| formula | symmetry | method | result |
|---|---|---|---|
| C16H8S4Se4 | P-1, triclinic | r2SCAN+rVV10 | C45 1.1 GPa; C46 -0.2 GPa; C56 -0.6 GPa |
| GaNi5P | P4/mmm, tetragonal | DFT-r2SCAN | C11 313 GPa; C12 161 GPa; C13 150 GPa; C33 319 GPa; C44 111 GPa; C66 121 GPa |
| KHC2O4 | P2_1/c, monoclinic | r2SCAN+rVV10 | C11 47.9 GPa; C12 20.4 GPa; C13 36.4 GPa; C22 58.4 GPa; C23 21.4 GPa; C33 40.8 GPa |
| GeSb3 | R-3m, rhombohedral | r2SCAN+rVV10 | C11 94.1 GPa; C12 39.2 GPa; C13 19.4 GPa; C33 38.4 GPa; C44 3.8 GPa; C14 -0.4 GPa |
| Al3Zn2Ca2 | C2/m, monoclinic | DFT-r2SCAN | C44 44.8 GPa; C55 34.7 GPa; C66 40.4 GPa; C15 2.8 GPa; C25 -6.7 GPa; C35 -6.1 GPa |
| BaLa5P6 | C2/m | r2SCAN+rVV10 | C46 13.9 GPa |
| Y2FeNi2 | Immm | DFT-r2SCAN | C11 162 GPa; C12 78.8 GPa; C13 68.2 GPa; C22 113 GPa; C23 51.6 GPa; C33 159 GPa |
| triclinic TlSbS2 | - | r2SCAN+rVV10 | C24 2.4 GPa; C25 -1.4 GPa; C26 2.3 GPa; C34 -10.8 GPa; C35 -0.1 GPa; C36 -1.3 GPa |
| Ru3FeTi4 | Pmmm, orthorhombic | DFT-r2SCAN | C44 159 GPa; C55 89.8 GPa; C66 89.4 GPa |
| Ru2GdSiC | Cmcm, orthorhombic | DFT-r2SCAN | C11 250 GPa; C12 145 GPa; C13 141 GPa; C22 363 GPa; C23 125 GPa; C33 313 GPa |
| Zn6Mn | R-3m, rhombohedral | DFT-r2SCAN | C11 163 GPa; C12 65.6 GPa; C13 35.5 GPa; C33 176 GPa; C44 29.3 GPa; C14 -12.3 GPa |
| C6H4F2O | P2_12_12_1, orthorhombic | r2SCAN+rVV10 | C11 17.9 GPa; C12 11.3 GPa; C13 16.2 GPa; C22 19.1 GPa; C23 11.6 GPa; C33 15.7 GPa |